Calculated properties

When TiPtRu2 (P4/mmm) is calculated with LAK, the ΔH$_{f}$ is -0.53 eV per atom.